First-principles data

Within vdW-DF-cx, the (11-20) N4NbW2Zr surface in #187 (thickness t = 4.4 Å) is found to have a density of states within about 0.2 eV of the Fermi energy of 0.527 states/eV per atom.
CsRbLi4As2 in Pmm2 was studied in r2SCAN, where its unit-cell parameter a equals 4.471 Å, its b lattice parameter equals 7.022 Å and its lattice constant c equals 6.625 Å.
Within r2SCAN, the (100) Cd3SeTe4Zn2 surface in #119 (thickness t = 6.6 Å) is found to have a VBM depth below vacuum of 5.40 eV.
Within r2SCAN, Mg substituting for Ca in Ca2IrPd3Sn4 in P-4m2 (1 in 8) is found to have a unit-cell parameter a of 4.348 Å, a lattice constant c of 11.47 Å, a mean distance between the dopant and its 16 nearest neighbours of 3.447 Å and a relative variation of the volume per atom of -0.833 %.